DFT results

compound	space group	system	experiment	theory	remark	result
BaSrRu2O6	Imm2	(001)-plane biaxial strain: +2%	-	DFT (LDA)	-	degree of spin polarisation around EF 1.61 %; max. atomic spin moment ms 0.676 μ_B; average in-plane stress (tensile positive) 5.775 GPa
Pr3GaC	Pm-3m	-	-	PBE+U	-	net magnetization 1.3 μ_B/atom
SnTiC2	R-3m	P = 1.5 GPa	-	DFT-r2SCAN	-	electronic density of states near the Fermi level (within about 0.2 eV) 0.166 states/eV per atom; ⟨vF⟩ 5.013 10⁵ m/s
AgAu2Pt	F-43m	-	-	DFT-PBEsol	without LO-TO splitting	maximum zone-center phonon frequency (no LO-TO splitting) 164 cm⁻¹
YAlO3	R-3c	-	YAlO3 (perovskite, Pnma): formation enthalpy -1813.4 kJ/mol (298 K)	DFT-PBEsol	-	E_f -3.4 eV atom⁻¹
MgCdZn4S6	R3m	+1% biaxial strain in the (11-20) plane, other dimensions held	-	MACE-MPA-0 (machine-learned potential)	-	ΔE vs. the undeformed cell 1.949 meV atom⁻¹; average in-plane stress (tensile positive) 1.410 GPa
HfPdTe4	P2/m	-	-	DFT (LDA)	doubtful: it includes the strain energy of another functional's geometry	E_f -0.5 eV atom⁻¹
Ta2SSe3	P3m1	-	-	PBE+D3(BJ)	-	electronic density of states near the Fermi level (within about 0.2 eV) 0.767 states/eV per atom
Ca2BiTaO6	P4/mmm	-	-	DFT-r2SCAN	-	volume per atom 15 Å3/atom
wurtzite ZnS	P63mc	uniaxially strained by -2% along [11-20]	-	Stillinger-Weber (force field)	-	ΔE vs. the undeformed cell 1.909 meV atom⁻¹; stress along the uniaxial loading direction (positive for tension) -1.629 GPa
rock-salt TiN	-	-	-	optB86b-vdW	-	DOS(EF) 0.423 states/eV per atom; ⟨vF⟩ 7.046 10⁵ m/s
beta-FeB	Pnma	+2.4% biaxial strain in the (001) plane	unstrained FeB (Pnma): saturation moment per atom 0.56 μB (extrapolated to 0 K)	MS2	-	net magnetization 0.6 μ_B/atom